First-principles data

Ga6P2As3Sb (space group P3m1) / PET-MAD-S 1.6 (machine-learned potential) / V/N 22.9 Å³/atom
Rb2TaSBr5 (space group I4mm) / DFT-PBEsol (remark: without LO-TO splitting) / highest Γ-point phonon frequency 466 cm⁻¹